GaIn4As4Sb (#8) by DFT (PBEsol) => G_VRH 27.08 GPa, polycrystalline Young's modulus (Hill) 69.64 GPa, VRH Poisson's ratio 0.286, Vickers hardness (empirical model) 4.089 GPa, longitudinal wave velocity of the polycrystalline aggregate 4.015 km/s, polycrystalline shear wave velocity 2.198 km/s
AlZnY2 (#38), neutral Zn_Al defect, 24-atom host supercell by DFT (r2SCAN) => density of states N(E) averaged over approximately EF ± 0.4 eV 0.912 states/eV per atom
Ag2Mg4Ca (#136), neutral N_i defect, 28-atom supercell, elemental reference states by DFT (PBEsol) => energy of formation -0.5 eV
Pd3Ti2 (#12), Al_Pd defect (next to 7 Pd and 5 Ti), substitution level 1/18 by DFT (PBEsol) => unit-cell parameter a 4.712 Å, unit-cell parameter b 14.07 Å, cell parameter along the c axis 4.551 Å, ⟨dNN⟩ (dopant site, 12-fold coordination) 2.760 Å, ΔV/V (per-atom volumes) 0.124 %
AlCrTaC, (10-10) surface slab, with a thickness of about 8 Å, orientation given in the ordered crystal's own axes by DFT (PBEsol) => unit-cell parameter a 2.970 Å, unit-cell parameter b 13.13 Å, average nearest-neighbor distance 2.154 Å, height difference Δz between the highest and lowest atoms 6.651 Å
MoSi2-type AlAu2, Sb_Al defect, substitution level 1/9 by hybrid DFT (HSE06) => energy of substitution 1.9 eV
ZrTeS4 (#10) by HISS+SOC => calculated VBM–CBM gap 1.6 eV
MoTa2O6 (#12) by DFT (PBEsol) => density of states N(E) averaged over approximately EF ± 0.4 eV 0.446 states/eV per atom, electron spin polarization in an energy window around EF -16.42 %, maximum site-projected spin moment 1.540 μB